{"compound": "ilmenite-type SnMnO3", "space_group": "R-3", "system": "at 7.5 GPa", "method": "PBE0", "magnetic moment [μB per atom]": 0.00}
{"compound": "CuTlF₄", "space_group": "R3̄m", "method": "vdW-DF-cx", "magnetic moment [μB per atom]": 0.07}
{"compound": "PbRu2SnO6", "space_group": "P4/mmm", "method": "PBE", "magnetic moment [μB per atom]": 0.30}
{"compound": "MnSiN₂", "space_group": "Cm", "method": "r2SCAN", "magnetic moment [μB per atom]": 0.00}
{"compound": "MgVO2S", "space_group": "P4/mmm", "method": "PBE", "magnetic moment [μB per atom]": 0.20}
{"compound": "Sr₂TiRuO₆", "space_group": "P4/mmm", "method": "r2SCAN", "magnetic moment [μB per atom]": 0.20}
{"compound": "VSnSe₄", "space_group": "P3m1", "system": "constrained to the VSnS₄ lattice", "method": "LDA", "magnetic moment [μB per atom]": 0.12}
{"compound": "MnCo₂NiAl₄", "space_group": "Pmmm", "system": "Pmmm configuration", "method": "PBEsol", "magnetic moment [μB per atom]": 0.11}
{"compound": "W₄CrN₅", "space_group": "I4/m", "system": "P = 3 GPa", "method": "vdW-DF2", "magnetic moment [μB per atom]": 0.32}
{"compound": "VSnS₃Se", "space_group": "P2₁/m", "system": "+1.5% uniaxial strain parallel to [001]", "method": "LDA", "magnetic moment [μB per atom]": 0.12}
{"compound": "EuAg₃", "space_group": "Fm3̄m", "method": "LDA", "magnetic moment [μB per atom]": 1.71}
{"compound": "VNb₂N₃", "space_group": "P3̄m1", "system": "constrained to the TiNb₂N₃ lattice", "method": "PBE", "magnetic moment [μB per atom]": 0.09}
{"compound": "Ti2S3Te", "space_group": "P3m1", "system": "on the lattice of Mo2S3Te", "method": "PBE", "magnetic moment [μB per atom]": 0.07}
{"compound": "Fe₃In₂", "space_group": "R3̄m", "system": "+0.5% equibiaxial strain in (0001)", "method": "vdW-DF-C09", "magnetic moment [μB per atom]": 1.18}
{"compound": "AgVTe3O12", "space_group": "P2", "method": "PBE+U", "magnetic moment [μB per atom]": 0.00}
{"compound": "CrTe2", "system": "sheet", "method": "HSE06", "remark": "not the ground state", "magnetic moment [μB per atom]": 0.98}